| Compound | Case | Theory | Remark | Energy of the transition state relative to the gas-phase reactant [eV] |
|---|---|---|---|---|
| elementary step HCOOH* → COOH* + H* on CH3-covered Ru(0001) with 5.9 preadsorbed CH3 per nm² | cell cross-section 1.02 nm^2 | optB88-vdW//rev-vdW-DF2 | the same calculation in rev-vdW-DF2 missed its lab check on clean surfaces' barriers; any barrier to entering the layer is left out | -0.39 |
| reaction Ir(CH2CHCHCH2)(Cp)* → Ir(Cp)* + CH2CHCHCH2* on Ir(211) precovered with 7.7 NH per nm² | cell cross-section 1.82 nm^2 | r2SCAN+rVV10//rev-vdW-DF2 | the same calculation in rev-vdW-DF2 missed its lab check on clean surfaces' barriers; the barrier may be too high, as the path starts above the reactants' lowest state; any barrier to entering the layer is left out | -2.22 |